Simulation summary

Al1 Fe1 Ru1 Ta1 in F-43m, no. 216 | HISS | computed E_g^dir 1.795 eV | directionally averaged hole effective mass (harmonic mean) 0.433 m_e
(110) cubic AlAs surface, 10.0 Å film | PBE0@PBE | computed E_g^dir 2.621 eV [measured: bulk AlAs (F-43m): smallest direct gap 3.02 eV (298 K, at zone centre)]
ordered WSe1.5Te0.5 in Pm, no. 6, nanosheet, 1 layer | HSE12s | computed E_g^dir 0.474 eV
Cs2SnBrI3 in Immm, (100) surface, 5.8 Å film | hybrid DFT (HSE06) | computed E_g^dir 2.273 eV
Ga3As2Sb in Cmc21, (110) surface, 8.1 Å film | HISS+SOC | computed E_g^dir 2.197 eV
F4 Pd1 in Cmce, no. 64, nanosheet, 1 layer | HSE06+D3(BJ) (remark: doubtful) | computed E_g^dir 0.792 eV
Mo1 O6 Si2 in C2/c, no. 15 | vdW-DF-cx (remark: doubtful: the gap is so narrow that the bands may be crossed or inverted) | computed E_g^dir 0.139 eV
(010) F1 O7 Ta3 surface in Cmmm, no. 65, 5.3 Å film | HISS | computed E_g^dir 4.685 eV